Relaxed structures from a DFT study of SiHCl3 adsorbed on Co/Si-terminated CoSi(100) precovered with 4.3 PF3 per nm²

They can include metastable forms and reference structures, such as a clean host or a free molecule. Learned potentials proposed many of the starting structures, and made any amorphous part.

A slab (Cl3Co48F15HP5Si49), relaxed in rev-vdW-DF2 with the first 48 atoms held:
121
Lattice="12.4992 0 0 -3.1248 9.3744 0 0 0 27.5" pbc="T T F"
Co 0 2.219 6
Co 6.25 2.219 6
Co 3.125 5.344 6
Co 9.374 5.344 6
Co 0 8.469 6
Co 6.25 8.469 6
Si 0.983 0 6.055
Si 7.232 0 6.055
Si 4.107 3.125 6.055
Si 10.357 3.125 6.055
Si 0.983 6.25 6.055
Si 7.232 6.25 6.055
Si 4.687 0.58 6.874
Si 10.937 0.58 6.874
Co 2.468 1.562 6.929
Co 8.718 1.562 6.929
Si 1.562 3.704 6.874
Si 7.812 3.704 6.874
Co -0.657 4.687 6.929
Co 5.593 4.687 6.929
Si -1.562 6.829 6.874
Si 4.687 6.829 6.874
Co 2.468 7.812 6.929
Co 8.718 7.812 6.929
Co 4.687 2.468 8.21
Co 10.937 2.468 8.21
Co 1.562 5.593 8.21
Co 7.812 5.593 8.21
Co -1.562 8.718 8.21
Co 4.687 8.718 8.21
Si 0.58 1.562 8.264
Si 6.829 1.562 8.264
Si 3.704 4.687 8.264
Si 9.954 4.687 8.264
Si 0.58 7.812 8.264
Si 6.829 7.812 8.264
Co 5.344 0 9.138
Co 11.594 0 9.138
Si 3.125 0.983 9.084
Si 9.374 0.983 9.084
Co 2.219 3.125 9.138
Co 8.469 3.125 9.138
Si 0 4.107 9.084
Si 6.25 4.107 9.084
Co -0.906 6.25 9.138
Co 5.344 6.25 9.138
Si 3.125 7.232 9.084
Si 9.374 7.232 9.084
Co 0.014 2.213 10.423
Co 6.265 2.222 10.422
Co 3.139 5.342 10.418
Co 9.387 5.342 10.418
Co 0.015 8.471 10.42
Co 6.271 8.473 10.428
Si 0.987 -0.001 10.484
Si 7.241 0.006 10.489
Si 4.112 3.132 10.488
Si 10.362 3.128 10.489
Si 0.989 6.253 10.489
Si 7.235 6.258 10.489
Si 4.707 0.571 11.29
Si 10.952 0.557 11.322
Co 2.467 1.56 11.338
Si 1.579 3.687 11.295
Si 7.828 3.699 11.29
Co -0.662 4.695 11.335
Co 5.584 4.689 11.343
Si -1.548 6.82 11.295
Si 4.7 6.812 11.297
Co 2.459 7.816 11.338
Co 8.724 7.803 11.332
Co 8.713 1.568 11.352
Co 4.723 2.445 12.596
Co 10.974 2.459 12.598
Co 1.605 5.557 12.598
Co 7.846 5.577 12.595
Co -1.519 8.697 12.595
Co 4.725 8.683 12.591
Si 0.583 1.494 12.828
Si 6.852 1.5 12.858
Si 3.71 4.606 12.891
Si 9.969 4.641 12.86
Si 0.601 7.747 12.862
Si 6.841 7.75 12.884
Si 3.207 0.869 13.416
Si 0.061 4.012 13.419
Si 6.326 4.005 13.419
Si 3.187 7.14 13.421
Si 9.452 7.142 13.43
Si 9.444 0.898 13.452
Co 8.448 9.269 13.529
Co 2.214 2.97 13.565
Co 8.48 3.031 13.554
Co -0.879 6.138 13.56
Co 5.338 6.108 13.556
Co 2.243 9.265 13.554
P 5.667 0.227 15.57
P 2.232 2.983 15.631
P 8.795 3.335 15.569
P 5.438 6.226 15.609
P -0.535 6.403 15.583
Cl 12.204 0.282 15.85
F 5.41 1.689 16.121
F 8.691 4.813 16.127
F 0.946 6.235 16.115
F 7.127 0.04 16.162
F 10.218 2.98 16.179
F -0.829 7.824 16.214
F 6.42 7.296 16.253
F 0.912 3.371 16.421
F 3.217 3.947 16.404
F 2.558 1.671 16.46
F 5.887 4.997 16.498
F 4.156 6.61 16.455
F 7.939 2.647 16.703
F -1.239 5.547 16.704
F 1.771 8.829 16.705
H 9.736 0.246 17.436
Si 11.184 0.135 17.684
Cl 8.577 7.73 18.525
Cl 11.852 1.664 18.846

A slab (Cl3Co48F15HP5Si49), relaxed in rev-vdW-DF2 with the first 48 atoms held:
121
Lattice="12.4992 0 0 -3.1248 9.3744 0 0 0 27.5" pbc="T T F"
Co 0 2.219 6
Co 6.25 2.219 6
Co 3.125 5.344 6
Co 9.374 5.344 6
Co 0 8.469 6
Co 6.25 8.469 6
Si 0.983 0 6.055
Si 7.232 0 6.055
Si 4.107 3.125 6.055
Si 10.357 3.125 6.055
Si 0.983 6.25 6.055
Si 7.232 6.25 6.055
Si 4.687 0.58 6.874
Si 10.937 0.58 6.874
Co 2.468 1.562 6.929
Co 8.718 1.562 6.929
Si 1.562 3.704 6.874
Si 7.812 3.704 6.874
Co -0.657 4.687 6.929
Co 5.593 4.687 6.929
Si -1.562 6.829 6.874
Si 4.687 6.829 6.874
Co 2.468 7.812 6.929
Co 8.718 7.812 6.929
Co 4.687 2.468 8.21
Co 10.937 2.468 8.21
Co 1.562 5.593 8.21
Co 7.812 5.593 8.21
Co -1.562 8.718 8.21
Co 4.687 8.718 8.21
Si 0.58 1.562 8.264
Si 6.829 1.562 8.264
Si 3.704 4.687 8.264
Si 9.954 4.687 8.264
Si 0.58 7.812 8.264
Si 6.829 7.812 8.264
Co 5.344 0 9.138
Co 11.594 0 9.138
Si 3.125 0.983 9.084
Si 9.374 0.983 9.084
Co 2.219 3.125 9.138
Co 8.469 3.125 9.138
Si 0 4.107 9.084
Si 6.25 4.107 9.084
Co -0.906 6.25 9.138
Co 5.344 6.25 9.138
Si 3.125 7.232 9.084
Si 9.374 7.232 9.084
Co 0.014 2.213 10.423
Co 6.265 2.222 10.422
Co 3.14 5.342 10.418
Co 9.387 5.342 10.418
Co 0.016 8.471 10.42
Co 6.271 8.473 10.428
Si 0.988 -0.001 10.484
Si 7.241 0.006 10.489
Si 4.112 3.132 10.488
Si 10.362 3.128 10.489
Si 0.989 6.253 10.489
Si 7.235 6.258 10.489
Si 4.708 0.571 11.29
Si 10.952 0.557 11.322
Co 2.467 1.56 11.338
Si 1.58 3.687 11.295
Si 7.828 3.699 11.291
Co -0.662 4.695 11.336
Co 5.584 4.689 11.343
Si -1.547 6.82 11.295
Si 4.701 6.812 11.296
Co 2.459 7.817 11.337
Co 8.724 7.803 11.332
Co 8.714 1.568 11.352
Co 4.724 2.445 12.596
Co 10.974 2.459 12.598
Co 1.606 5.557 12.598
Co 7.846 5.577 12.595
Co -1.519 8.697 12.595
Co 4.725 8.683 12.591
Si 0.583 1.494 12.826
Si 6.852 1.5 12.859
Si 3.71 4.606 12.891
Si 9.97 4.641 12.86
Si 0.601 7.747 12.862
Si 6.842 7.75 12.884
Si 3.207 0.868 13.415
Si 0.062 4.011 13.42
Si 6.326 4.005 13.42
Si 3.187 7.14 13.42
Si 9.453 7.142 13.431
Si 9.444 0.897 13.452
Co 8.449 9.269 13.528
Co 2.215 2.97 13.565
Co 8.481 3.03 13.555
Co -0.879 6.137 13.56
Co 5.339 6.109 13.557
Co 2.243 9.265 13.554
P 5.665 0.228 15.57
P 2.242 2.98 15.631
P 8.797 3.333 15.571
P 5.431 6.236 15.609
P -0.533 6.4 15.583
Cl 12.204 0.299 15.843
F 5.411 1.692 16.118
F 8.699 4.812 16.128
F 0.95 6.242 16.112
F 7.123 0.037 16.165
F 10.217 2.971 16.183
F 6.389 7.331 16.25
F -0.837 7.817 16.219
F 0.931 3.381 16.43
F 3.242 3.93 16.401
F 4.139 6.6 16.449
F 2.559 1.662 16.456
F 5.902 5.022 16.507
F 7.935 2.65 16.704
F -1.228 5.535 16.703
F 1.763 8.834 16.704
H 9.757 0.237 17.462
Si 11.208 0.119 17.686
Cl 8.61 7.699 18.488
Cl 11.895 1.63 18.86

A slab (Cl3Co48F15HP5Si49), relaxed in rev-vdW-DF2 with the first 48 atoms held:
121
Lattice="12.4992 0 0 -3.1248 9.3744 0 0 0 27.5" pbc="T T F"
Co 0 2.219 6
Co 6.25 2.219 6
Co 3.125 5.344 6
Co 9.374 5.344 6
Co 0 8.469 6
Co 6.25 8.469 6
Si 0.983 0 6.055
Si 7.232 0 6.055
Si 4.107 3.125 6.055
Si 10.357 3.125 6.055
Si 0.983 6.25 6.055
Si 7.232 6.25 6.055
Si 4.687 0.58 6.874
Si 10.937 0.58 6.874
Co 2.468 1.562 6.929
Co 8.718 1.562 6.929
Si 1.562 3.704 6.874
Si 7.812 3.704 6.874
Co -0.657 4.687 6.929
Co 5.593 4.687 6.929
Si -1.562 6.829 6.874
Si 4.687 6.829 6.874
Co 2.468 7.812 6.929
Co 8.718 7.812 6.929
Co 4.687 2.468 8.21
Co 10.937 2.468 8.21
Co 1.562 5.593 8.21
Co 7.812 5.593 8.21
Co -1.562 8.718 8.21
Co 4.687 8.718 8.21
Si 0.58 1.562 8.264
Si 6.829 1.562 8.264
Si 3.704 4.687 8.264
Si 9.954 4.687 8.264
Si 0.58 7.812 8.264
Si 6.829 7.812 8.264
Co 5.344 0 9.138
Co 11.594 0 9.138
Si 3.125 0.983 9.084
Si 9.374 0.983 9.084
Co 2.219 3.125 9.138
Co 8.469 3.125 9.138
Si 0 4.107 9.084
Si 6.25 4.107 9.084
Co -0.906 6.25 9.138
Co 5.344 6.25 9.138
Si 3.125 7.232 9.084
Si 9.374 7.232 9.084
Co 0.025 2.22 10.41
Co 6.26 2.225 10.424
Co 3.138 5.344 10.425
Co 9.381 5.344 10.421
Co 0.022 8.471 10.416
Co 6.259 8.469 10.419
Si 0.998 0.003 10.475
Si 7.233 0.017 10.49
Si 4.112 3.134 10.508
Si 10.358 3.139 10.479
Si 0.988 6.243 10.493
Si 7.23 6.243 10.495
Si 4.709 0.559 11.309
Si 10.947 0.57 11.275
Co 8.713 1.572 11.348
Si 1.585 3.681 11.325
Si 7.813 3.686 11.311
Co -0.67 4.7 11.331
Si -1.549 6.821 11.283
Si 4.706 6.815 11.29
Co 2.458 7.803 11.341
Co 8.714 7.819 11.323
Co 2.477 1.568 11.354
Co 5.573 4.683 11.383
Co 4.722 2.419 12.62
Co 10.998 2.456 12.562
Co 1.587 5.529 12.618
Co 7.843 5.562 12.611
Co -1.514 8.688 12.582
Co 4.723 8.705 12.583
Si 0.6 1.485 12.749
Si 6.854 7.768 12.828
Si 6.841 1.494 12.941
Si 9.955 4.628 12.873
Si 0.594 7.731 12.872
Si 3.714 4.611 12.991
Si 9.477 0.885 13.409
Si 3.216 7.101 13.391
Si 9.432 7.144 13.394
Si 3.205 0.848 13.456
Si 6.323 4.017 13.507
Si -0.014 4.075 13.464
Co 8.497 9.263 13.545
Co 8.499 2.993 13.572
Co -0.928 6.157 13.552
Co 5.369 6.17 13.554
Co 2.224 9.195 13.577
Co 2.316 2.951 13.706
Cl 0.619 3.075 15.319
P 5.699 6.697 15.536
P 8.846 3.002 15.617
P -0.947 6.313 15.617
P 2.287 8.905 15.63
P 8.812 9.32 15.607
Si 3.313 3.057 15.786
F 6.003 8.229 15.832
Cl 5.44 3.11 16.039
F 10.334 3.249 16.088
F 2.096 7.412 16.139
F 0.853 0.385 16.151
F -0.754 7.747 16.239
F 6.929 6.103 16.3
F 10.226 5.92 16.375
F 3.59 9.233 16.443
F 8.55 1.709 16.466
H 2.951 1.819 16.509
F 8.702 8.001 16.461
F 4.388 0.165 16.645
F 11.073 0.841 16.568
F 8.184 4.018 16.611
F 0.041 5.57 16.582
F 4.645 6.534 16.683
Cl 2.773 4.503 17.165

A slab (Cl3Co48F15HP5Si49), relaxed in rev-vdW-DF2 with the first 48 atoms held:
121
Lattice="12.4992 0 0 -3.1248 9.3744 0 0 0 27.5" pbc="T T F"
Co 0 2.219 6
Co 6.25 2.219 6
Co 3.125 5.344 6
Co 9.374 5.344 6
Co 0 8.469 6
Co 6.25 8.469 6
Si 0.983 0 6.055
Si 7.232 0 6.055
Si 4.107 3.125 6.055
Si 10.357 3.125 6.055
Si 0.983 6.25 6.055
Si 7.232 6.25 6.055
Si 4.687 0.58 6.874
Si 10.937 0.58 6.874
Co 2.468 1.562 6.929
Co 8.718 1.562 6.929
Si 1.562 3.704 6.874
Si 7.812 3.704 6.874
Co -0.657 4.687 6.929
Co 5.593 4.687 6.929
Si -1.562 6.829 6.874
Si 4.687 6.829 6.874
Co 2.468 7.812 6.929
Co 8.718 7.812 6.929
Co 4.687 2.468 8.21
Co 10.937 2.468 8.21
Co 1.562 5.593 8.21
Co 7.812 5.593 8.21
Co -1.562 8.718 8.21
Co 4.687 8.718 8.21
Si 0.58 1.562 8.264
Si 6.829 1.562 8.264
Si 3.704 4.687 8.264
Si 9.954 4.687 8.264
Si 0.58 7.812 8.264
Si 6.829 7.812 8.264
Co 5.344 0 9.138
Co 11.594 0 9.138
Si 3.125 0.983 9.084
Si 9.374 0.983 9.084
Co 2.219 3.125 9.138
Co 8.469 3.125 9.138
Si 0 4.107 9.084
Si 6.25 4.107 9.084
Co -0.906 6.25 9.138
Co 5.344 6.25 9.138
Si 3.125 7.232 9.084
Si 9.374 7.232 9.084
Co 0.022 2.223 10.429
Co 6.265 2.222 10.421
Co 3.139 5.338 10.423
Co 9.389 5.347 10.422
Co 0.013 8.466 10.418
Co 6.265 8.467 10.418
Si 0.985 0.008 10.489
Si 7.239 0.003 10.489
Si 4.112 3.124 10.485
Si 10.366 3.131 10.488
Si 0.987 6.252 10.49
Si 7.236 6.258 10.489
Si 4.702 0.57 11.294
Si 10.95 0.563 11.297
Co 2.477 1.55 11.33
Co 8.708 1.567 11.337
Si 1.577 3.681 11.322
Si 7.832 3.697 11.29
Co 5.591 4.686 11.34
Si -1.547 6.824 11.291
Si 4.705 6.812 11.296
Co 2.464 7.819 11.335
Co 8.709 7.815 11.344
Co -0.661 4.694 11.351
Co 4.73 2.446 12.596
Co 10.973 2.436 12.59
Co 1.601 5.582 12.6
Co 7.848 5.571 12.597
Co -1.527 8.703 12.594
Co 4.732 8.682 12.597
Si 3.709 4.616 12.833
Si 0.59 1.502 12.879
Si 6.852 1.498 12.859
Si 9.976 4.627 12.858
Si 6.836 7.732 12.895
Si 0.596 7.766 12.857
Si 3.205 0.893 13.433
Si 9.438 0.892 13.421
Si 6.332 3.994 13.416
Si 3.187 7.136 13.419
Si 9.45 7.134 13.422
Co 2.196 3.017 13.519
Si 0.066 4.024 13.452
Co 8.492 3.018 13.554
Co 5.339 6.096 13.571
Co -0.894 6.158 13.551
Co 8.465 9.238 13.559
Co 2.25 9.261 13.557
P 11.692 0.015 15.613
P 5.732 0.15 15.574
P 8.79 3.364 15.568
P 5.365 6.101 15.635
P -0.586 6.482 15.566
Cl 2.738 3.501 15.874
F 7.22 0.002 16.095
F 8.523 4.827 16.111
F -0.676 7.975 16.09
F 0.149 1.114 16.239
F 5.424 1.567 16.212
F 10.248 3.19 16.16
F 0.823 6.128 16.194
F 10.398 0.379 16.449
F 4.056 6.492 16.446
F 6.364 7.051 16.409
F 5.683 4.779 16.459
F 9.038 8.18 16.517
F 8.02 2.593 16.707
F -1.474 5.836 16.697
F 1.929 8.652 16.699
Si 2.318 3.058 17.879
Cl 2.682 1.094 18.248
Cl 0.391 3.536 18.313
H 3.252 3.916 18.633

A slab (Cl3Co48F15HP5Si49), relaxed in rev-vdW-DF2 with the first 48 atoms held:
121
Lattice="12.4992 0 0 -3.1248 9.3744 0 0 0 27.5" pbc="T T F"
Co 0 2.219 6
Co 6.25 2.219 6
Co 3.125 5.344 6
Co 9.374 5.344 6
Co 0 8.469 6
Co 6.25 8.469 6
Si 0.983 0 6.055
Si 7.232 0 6.055
Si 4.107 3.125 6.055
Si 10.357 3.125 6.055
Si 0.983 6.25 6.055
Si 7.232 6.25 6.055
Si 4.687 0.58 6.874
Si 10.937 0.58 6.874
Co 2.468 1.562 6.929
Co 8.718 1.562 6.929
Si 1.562 3.704 6.874
Si 7.812 3.704 6.874
Co -0.657 4.687 6.929
Co 5.593 4.687 6.929
Si -1.562 6.829 6.874
Si 4.687 6.829 6.874
Co 2.468 7.812 6.929
Co 8.718 7.812 6.929
Co 4.687 2.468 8.21
Co 10.937 2.468 8.21
Co 1.562 5.593 8.21
Co 7.812 5.593 8.21
Co -1.562 8.718 8.21
Co 4.687 8.718 8.21
Si 0.58 1.562 8.264
Si 6.829 1.562 8.264
Si 3.704 4.687 8.264
Si 9.954 4.687 8.264
Si 0.58 7.812 8.264
Si 6.829 7.812 8.264
Co 5.344 0 9.138
Co 11.594 0 9.138
Si 3.125 0.983 9.084
Si 9.374 0.983 9.084
Co 2.219 3.125 9.138
Co 8.469 3.125 9.138
Si 0 4.107 9.084
Si 6.25 4.107 9.084
Co -0.906 6.25 9.138
Co 5.344 6.25 9.138
Si 3.125 7.232 9.084
Si 9.374 7.232 9.084
Co 0.015 2.221 10.417
Co 6.261 2.211 10.416
Co 3.145 5.35 10.426
Co 9.384 5.349 10.425
Co 0.017 8.473 10.422
Co 6.263 8.467 10.421
Si 0.987 0.009 10.488
Si 7.236 -0.001 10.496
Si 4.109 3.129 10.486
Si 10.361 3.131 10.489
Si 7.233 6.249 10.494
Si 0.992 6.258 10.492
Si 4.706 0.571 11.294
Si 10.956 0.564 11.295
Co 2.46 1.565 11.342
Co 8.713 1.57 11.334
Si 1.577 3.689 11.299
Si 7.819 3.695 11.303
Co -0.668 4.693 11.337
Co 5.608 4.655 11.305
Si -1.542 6.822 11.289
Si 4.701 6.805 11.311
Co 8.713 7.811 11.342
Co 2.47 7.814 11.361
Co 10.986 2.437 12.595
Co 4.727 2.458 12.592
Co 1.6 5.562 12.592
Co 7.85 5.577 12.613
Co -1.522 8.699 12.593
Co 4.737 8.71 12.609
Si 0.594 1.488 12.896
Si 6.845 1.525 12.866
Si 3.722 4.634 12.882
Si 9.976 4.622 12.863
Si 0.607 7.749 12.865
Si 6.846 7.751 12.878
Si 3.207 0.887 13.42
Si 9.444 0.898 13.415
Si 0.067 4.021 13.422
Si 6.317 4.042 13.449
Co 5.323 6.167 13.439
Si 9.465 7.123 13.412
Si 3.215 7.147 13.479
Co 2.232 9.283 13.548
Co 2.221 2.991 13.555
Co 8.5 3.009 13.554
Co -0.883 6.141 13.554
Co 8.474 9.227 13.559
P 5.66 0.205 15.574
P 2.308 3.106 15.616
P 8.831 3.27 15.581
P -0.606 6.474 15.577
P 8.43 9.174 15.622
F 5.569 1.691 16.109
F 10.314 3.114 16.11
F -0.888 7.932 16.123
F 8.518 4.687 16.207
F 0.846 6.297 16.174
F 3.939 9.208 16.199
F 3.272 4.172 16.271
F 10.206 0.166 16.37
F 1.005 3.465 16.437
H 5.586 6.505 16.415
F 8.701 7.813 16.389
F 0.022 0.713 16.472
F 2.746 1.863 16.489
F 8.141 2.393 16.69
F -1.386 5.69 16.695
F 1.632 8.922 16.681
Si 5.394 6.251 17.869
Cl 5.847 4.3 18.274
Cl 3.452 6.629 18.375
Cl 6.614 7.464 18.967

A slab (Cl3Co48F15HP5Si49), relaxed in rev-vdW-DF2 with the first 48 atoms held:
121
Lattice="12.4992 0 0 -3.1248 9.3744 0 0 0 30" pbc="T T F"
Co 0 2.219 6
Co 6.25 2.219 6
Co 3.125 5.344 6
Co 9.374 5.344 6
Co 0 8.469 6
Co 6.25 8.469 6
Si 0.983 0 6.055
Si 7.232 0 6.055
Si 4.107 3.125 6.055
Si 10.357 3.125 6.055
Si 0.983 6.25 6.055
Si 7.232 6.25 6.055
Si 4.687 0.58 6.874
Si 10.937 0.58 6.874
Co 2.468 1.562 6.929
Co 8.718 1.562 6.929
Si 1.562 3.704 6.874
Si 7.812 3.704 6.874
Co -0.657 4.687 6.929
Co 5.593 4.687 6.929
Si -1.562 6.829 6.874
Si 4.687 6.829 6.874
Co 2.468 7.812 6.929
Co 8.718 7.812 6.929
Co 4.687 2.468 8.21
Co 10.937 2.468 8.21
Co 1.562 5.593 8.21
Co 7.812 5.593 8.21
Co -1.562 8.718 8.21
Co 4.687 8.718 8.21
Si 0.58 1.562 8.264
Si 6.829 1.562 8.264
Si 3.704 4.687 8.264
Si 9.954 4.687 8.264
Si 0.58 7.812 8.264
Si 6.829 7.812 8.264
Co 5.344 0 9.139
Co 11.594 0 9.139
Si 3.125 0.983 9.084
Si 9.374 0.983 9.084
Co 2.219 3.125 9.139
Co 8.469 3.125 9.139
Si 0 4.107 9.084
Si 6.25 4.107 9.084
Co -0.906 6.25 9.139
Co 5.344 6.25 9.139
Si 3.125 7.232 9.084
Si 9.374 7.232 9.084
Co 0.015 2.222 10.42
Co 6.261 2.211 10.417
Co 3.143 5.349 10.427
Co 9.385 5.351 10.427
Co 0.015 8.475 10.424
Co 6.263 8.47 10.422
Si 0.987 0.011 10.491
Si 7.236 0.002 10.497
Si 4.108 3.128 10.488
Si 10.362 3.132 10.491
Si 0.991 6.258 10.493
Si 7.233 6.251 10.494
Si 4.705 0.571 11.297
Si 10.956 0.565 11.3
Co 2.46 1.568 11.346
Co 8.714 1.572 11.336
Si 1.576 3.689 11.304
Si 7.82 3.694 11.304
Co -0.668 4.694 11.342
Co 5.608 4.654 11.301
Si -1.542 6.823 11.292
Si 4.699 6.807 11.306
Co 8.712 7.814 11.345
Co 2.469 7.815 11.359
Co 10.987 2.439 12.601
Co 4.729 2.458 12.595
Co 1.598 5.564 12.595
Co 7.851 5.577 12.613
Co -1.522 8.702 12.597
Co 4.737 8.712 12.609
Si 0.596 1.492 12.907
Si 6.846 1.524 12.87
Si 3.721 4.635 12.88
Si 9.977 4.623 12.867
Si 0.607 7.751 12.865
Si 6.847 7.754 12.88
Si 3.21 0.89 13.427
Si 9.444 0.902 13.421
Si 0.07 4.023 13.433
Si 6.317 4.043 13.444
Co 5.325 6.166 13.422
Si 9.464 7.125 13.417
Si 3.218 7.144 13.476
Co 2.226 2.995 13.568
Co 8.498 3.012 13.557
Co -0.884 6.143 13.557
Co 8.473 9.227 13.571
Co 2.232 9.28 13.553
P 5.675 0.167 15.584
P 2.325 3.092 15.635
P 8.806 3.28 15.588
P -0.622 6.477 15.578
P 8.426 9.176 15.638
F 10.283 3.133 16.134
F -0.87 7.944 16.118
F 5.548 1.635 16.158
F 8.47 4.693 16.21
F 0.813 6.258 16.203
F 3.969 9.19 16.185
F 3.313 4.12 16.319
F 10.206 0.182 16.387
F 8.681 7.815 16.41
F 0.03 0.709 16.479
F 2.73 1.817 16.48
F 1.027 3.467 16.457
F 8.104 2.404 16.691
F -1.449 5.72 16.681
F 1.687 8.824 16.689
Cl 0.095 5.319 19.718
Cl 2.517 3.034 19.828
H 2.911 5.891 20.05
Si 1.933 4.877 20.495
Cl 1.836 4.872 22.535

A slab (Cl3Co48F15HP5Si49), relaxed in rev-vdW-DF2 with the first 48 atoms held:
121
Lattice="12.4992 0 0 -3.1248 9.3744 0 0 0 30" pbc="T T F"
Co 0 2.219 6
Co 6.25 2.219 6
Co 3.125 5.344 6
Co 9.374 5.344 6
Co 0 8.469 6
Co 6.25 8.469 6
Si 0.983 0 6.055
Si 7.232 0 6.055
Si 4.107 3.125 6.055
Si 10.357 3.125 6.055
Si 0.983 6.25 6.055
Si 7.232 6.25 6.055
Si 4.687 0.58 6.874
Si 10.937 0.58 6.874
Co 2.468 1.562 6.929
Co 8.718 1.562 6.929
Si 1.562 3.704 6.874
Si 7.812 3.704 6.874
Co -0.657 4.687 6.929
Co 5.593 4.687 6.929
Si -1.562 6.829 6.874
Si 4.687 6.829 6.874
Co 2.468 7.812 6.929
Co 8.718 7.812 6.929
Co 4.687 2.468 8.21
Co 10.937 2.468 8.21
Co 1.562 5.593 8.21
Co 7.812 5.593 8.21
Co -1.562 8.718 8.21
Co 4.687 8.718 8.21
Si 0.58 1.562 8.264
Si 6.829 1.562 8.264
Si 3.704 4.687 8.264
Si 9.954 4.687 8.264
Si 0.58 7.812 8.264
Si 6.829 7.812 8.264
Co 5.344 0 9.139
Co 11.594 0 9.139
Si 3.125 0.983 9.084
Si 9.374 0.983 9.084
Co 2.219 3.125 9.139
Co 8.469 3.125 9.139
Si 0 4.107 9.084
Si 6.25 4.107 9.084
Co -0.906 6.25 9.139
Co 5.344 6.25 9.139
Si 3.125 7.232 9.084
Si 9.374 7.232 9.084
Co 0.015 2.221 10.419
Co 6.261 2.222 10.425
Co 3.141 5.332 10.413
Co 9.387 5.347 10.421
Co 0.016 8.476 10.425
Co 6.259 8.474 10.427
Si 0.986 0.014 10.49
Si 7.236 0.002 10.501
Si 4.11 3.126 10.503
Si 10.363 3.129 10.493
Si 0.988 6.246 10.481
Si 7.233 6.258 10.491
Si 4.703 0.566 11.299
Si 10.954 0.563 11.304
Si 1.578 3.687 11.3
Si 7.829 3.694 11.295
Co -0.662 4.696 11.34
Co 5.589 4.689 11.346
Si -1.545 6.823 11.288
Si 4.7 6.814 11.306
Co 2.485 7.779 11.288
Co 8.706 7.812 11.341
Co 2.467 1.564 11.356
Co 8.713 1.566 11.354
Co 10.986 2.44 12.602
Co 4.738 2.463 12.625
Co 1.61 5.571 12.588
Co 7.857 5.573 12.598
Co -1.534 8.699 12.586
Co 4.729 8.697 12.627
Si 0.6 7.771 12.837
Si 0.594 1.488 12.893
Si 6.862 1.507 12.907
Si 3.715 4.627 12.895
Si 9.984 4.63 12.872
Si 6.843 7.735 12.896
Si 9.453 0.892 13.441
Si 0.065 4.028 13.426
Si 6.34 4.015 13.431
Si 9.466 7.123 13.411
Si 3.176 7.166 13.412
Co 2.2 9.292 13.408
Si 3.221 0.886 13.454
Co 2.206 3.005 13.559
Co 8.505 3.02 13.551
Co 5.35 6.105 13.567
Co -0.873 6.156 13.55
Co 8.478 9.224 13.572
P 2.259 3.098 15.628
P 8.715 3.254 15.589
P 5.34 6.252 15.632
P -0.519 6.482 15.563
P 8.642 9.204 15.637
F 0.928 6.221 16.145
F -0.68 7.949 16.135
F 8.412 4.672 16.22
F 0.411 0.672 16.325
F 10.132 3.044 16.251
F 3.041 4.281 16.322
F 6.365 7.22 16.341
F 0.908 3.282 16.432
F 4.047 6.793 16.368
F 8.944 7.85 16.402
F 10.576 0.322 16.549
F 2.879 1.931 16.494
F 5.604 4.994 16.548
F 7.863 2.383 16.587
F -1.336 5.728 16.679
H 1.577 8.874 18.671
Cl 4.451 9.201 18.798
Cl 5.346 2.311 18.903
Si 5.684 0.35 19.377
Cl 5.496 0.088 21.394
